First-principles data

According to a collision-limit estimate on CCSD(T)//PBE0-D3(BJ), the gas-phase reaction IrCp(CO)(SMe2) → IrCp(SMe2) + CO (remark: not checked against measurements; a ground state's spin is unsure) has a log10 of an upper bound on the high-pressure rate constant in s⁻¹ (400 °C) of -2.8.
At the r2SCAN meta-GGA level, a Ga atom (bonded to 4 O; 3.90 Å from the defect) at interstitial H (charge -1; as H on metal; nearest metals Ga at 1.5 Å, Ga at 3.3 Å, Zn at 3.3 Å, Ga at 3.3 Å and Ga at 3.4 Å) in gallium zinc oxide (amorphous, 2 Ga per 1 Zn) (remark: not checked against measurements; a learned potential made the glass; usually not the lowest form at this charge; includes a lasting rearrangement of the glass; without the cell's charged background, about 0.2 eV higher per unit of positive charge; with the core hole its sign may differ) shows an initial-state Ga 1s binding-energy shift (relative to its element's mean in the defect-free film) of -0.32 eV and an initial-state Ga 1s binding-energy shift (relative to the same atom without the defect) of -0.39 eV.
At the r2SCAN meta-GGA level, the recoil ejection of TiF from the surface of initially bare TiN(100), with N replaced by 3 F at 5.6 per nm² (outward-normal kick to the whole TiF group, 1 Ti-N and 3 Ti-F bonds to the surface, Ti 0.74 Å below the highest atom, 0.71 nm² cell, 0 K) shows a mean Bader charge of the N bonded to it (before the kick) of -1.67 e.
According to r²SCAN ΔSCF on r²SCAN+rVV10 geometries, a Cl atom (in Cl3H2NTa; bonded to Ta; one of 3 alike) of the adsorbed product of the step N-TaCl4* + NH3 → N-TaCl3(NH2)* + HCl (earlier: TaCl5 binds at N-H and loses Cl as HCl) on (0001) face of beta-Si₃N₄ bearing 6.0 NH₂ and 6.0 NH species per square nanometre (0.67 nm⁻² coverage) (remark: not checked against measurements; the product may have lower forms) has a core-level Cl 2p3/2 binding-energy shift (relative to Cl bonded to Ta in gaseous TaCl5, a mean over 5 such atoms) of -3.50 eV, an initial-state part of the Cl 2p3/2 shift (relative to Cl bonded to Ta in gaseous TaCl5, a mean over 5 such atoms) of -2.72 eV and a final-state (screening) part of the Cl 2p3/2 shift (relative to Cl bonded to Ta in gaseous TaCl5, a mean over 5 such atoms) of -0.78 eV.
At the r²SCAN on r²SCAN+rVV10 geometries level, the reaction In-O + NH3 → In-NH2 + H-O of one molecule with one In-O bond in a-InGaZnO₄ (at one 2.27 Å bond picked for a low product, with the attacked In bonded to 5 O, and the leaving O to 1 Ga, 2 Zn and 1 In at angles of 90°, 95° and 118° to the bond) (remark: the same calculation in r2SCAN+rVV10 missed its lab check on reaction energies; a learned potential made the glass; other bonds change too; the search is unsure in glasses with a metal; the attacked bond doesn't fully break; includes a lasting rearrangement of the glass) shows a reaction energy (from the free gas and the empty glass, negative if favourable) of 0.16 eV.
According to LAK with a full core hole on r²SCAN geometries, an O atom (neighbours Ga at 1.85 Å (which has 5 O), Ga at 2.08 Å (5 O), In at 2.22 Å (6 O)) in amorphous In-Ga-Zn oxide (In:Ga:Zn = 2:3:1) (defect-free, quenched sample 6, 1 eV broadening, energy scale calibrated to ZnO's measured peak) (remark: such values missed their lab check; a learned potential made the glass) has an onset of the O K-edge absorption (where the cross-section reaches 0.25 Mb) of 531.47 eV, a centroid of the O K-edge absorption (over 528 to 548 eV) of 538.44 eV, a peak energy of the O K-edge absorption (1st of 3 peaks) of 533.1 eV, a peak energy of the O K-edge absorption (2nd of 3 peaks) of 534.7 eV and a peak energy of the O K-edge absorption (3rd of 3 peaks) of 538.6 eV.
At the optB88-vdW//rev-vdW-DF2 level, the surface step Al(N(CH₃)₂)2* + CuI* → Al(N(CH₃)₂)2I* + Cu* at θ-CuAl₂ (101), Al/Cu termination (remark: the same calculation in rev-vdW-DF2 missed its lab check; the surface itself rearranges) shows an activation barrier from the separately adsorbed reactants of 0.06 eV.
According to ωB97M-V/C-PCM//B3LYP-D4, rupture of the Si–O linkage of Si(OSiH₃)₂F-OSiH₃ (a molecular model of SiO₂) in water on attack by HO₂⁻ (whose O–O linkage stays intact) (microsolvated by 3 extra waters, 1 mol/L etchant, associative route) (remark: this method missed its lab check; the change with temperature is unreliable; another of the molecules may react from a side branch more easily) has a log10 of the Eyring rate per bond in s⁻¹ (80 °C, 1 mol/L of etchant) of 3.1.
According to PBE0-D3(BJ)//ωB97X-D3(BJ), the product complex of the gas-phase ligand exchange Hf(N(CH3)2)3Cp + Al(CH3)3 → Hf(N(CH3)2)2(CH3)Cp + Al(N(CH3)2)(CH3)2 (singlet) (remark: not checked against measurements) has an enthalpy at 298 K relative to the separated reactants of -123.7 kJ/mol.
According to HSE06 (relaxed in HSE06), interstitial hydrogen in amorphous indium gallium tin oxide (In:Ga:Sn = 4:1:1) (E_F = E_CBM, μ = ½E(H₂)) (remark: a learned potential made the glass; the activation energy is too high, to judge by measurements on In-Ga-Zn oxides) has a standard deviation over samples of the lowest formation energy plus long-range migration barrier (charge +1) of 0.05 eV.
At the HSE06 hybrid DFT level, a carbon interstitial in sapphire (aluminum(III) oxide) (in the q = -2 charge state) shows an on-site force constant of C (softest direction) of 20.2 eV/Å², an on-site force constant of C (intermediate direction) of 30.9 eV/Å² and an on-site force constant of C (stiffest direction) of 36.3 eV/Å².
At the r²SCAN+rVV10 level, an N(Si)2(Ga) dangling-bond defect near the interfaces of Si₃N₄ with the polar faces of Al₀.₂₅Ga₀.₇₅N (1.4 Å into the amorphous Si3N4 from interface 1, the metal face, (0001), of Al0.25Ga0.75N against Si3N4, total charge 0, reaction: N-H + H′2 → N-H′ + HH′) (remark: one path at one site in one model; more than one step, with one saddle converged; not checked against measurements) shows a forward barrier of 1.64 eV and a reverse barrier of 1.64 eV.
At the harmonic transition-state theory on RPBE//rev-vdW-DF2 level, the dissociation of adsorbed CH₃NH into adsorbed CH₃N and H on the Al/Ru-terminated RuAl(110) surface shows a log10 of the forward rate constant in s⁻¹ (200 °C) of 6.2, a log10 of the forward rate constant in s⁻¹ (300 °C) of 7.4, a log10 of the forward rate constant in s⁻¹ (400 °C) of 8.3 and a log10 of the backward rate constant in s⁻¹ (300 °C, per site at unit coverages) of 1.0.
At the RPBE on r²SCAN geometries level, Cd migration by the interstitial mechanism in TiSi2 [Fddd] (axes a < b < c) (remark: not checked against measurements) shows a migration barrier (along [100]) of 0.93 eV, a migration barrier (in all three dimensions) of 1.05 eV and a solution energy at the highest saddle (against bulk Cd) of 5.27 eV.
At the PBEsol + Kubo-Greenwood level, randomly placed interstitial C atoms in CoSi [P213] (6.2 per 100 lattice sites, begun with parallel moments, atoms at rest, averaged over directions, two spin channels in parallel) (remark: not checked against measurements; spin mixing could raise it; unreliable and perhaps mostly an artifact, as the method gives even the perfect crystal a sizable resistivity; the host has few or slow carriers, so it may be off severalfold; the interstitials may not be on their most stable site; another site could change it twofold or more; a cell changed shape, which a film might not allow; not fully relaxed) shows a residual resistivity of 368 μΩ cm and a residual resistivity per defect concentration of 59 μΩ cm per % of sites.
At the RPBE//r²SCAN+rVV10 level, the reaction O-GaEt2* + NH2 → O-GaEt(CH2CH2)* + NH3 (hydrogen abstraction by a radical; following O-H* + GaEt3 → O-GaEt2* + C2H6; the grafted Ga is bonded to one O and one OH of the surface) on (101)-oriented alpha-cristobalite SiO₂ with a silanol number of 4.9 OH/nm2 (all single silanols) (calculated in a cell of 1.63 square nanometers) (remark: not checked against measurements; depends by tenths of an eV on whether the radical is hydrogen-bonded; depends on whether the radical takes a hydrogen bond) shows an activation barrier (from the adsorbed state) of 0.02 eV, a transition-state energy (relative to the separated reactants) of -0.21 eV, a reverse barrier (from the adsorbed products) of 0.74 eV and an overall barrier (largest rise from any state to a later one, desorption included) of 0.33 eV.